formula	case	method	remark	segregation energy from a substitutional site in bulk RuAl (negative if bound) (most stable site) [eV]
Cl occupying an Al site at the coincidence-site-lattice Σ9 (221)[1-10] symmetric tilt boundary in CsCl-type RuAl	one solute atom per 0.80 nm²	DFT-r2SCAN	not checked against measurements	-1.19